DFT results

## Bi₆YNa [P4/mmm, #123], [001] axis strained uniaxially by +2.25%
PET-OMAD-S (machine-learned potential) results
energy relative to the unstrained cell: 0.953 meV/atom
uniaxial stress, positive in tension: 0.470 GPa

## LuYLa₂O₆ [Pm, #6], +0.8% biaxial strain parallel to (100)
DFT-PBE results
energy relative to the unstrained cell: 1.318 meV/atom
mean in-plane stress, positive in tension: 1.727 GPa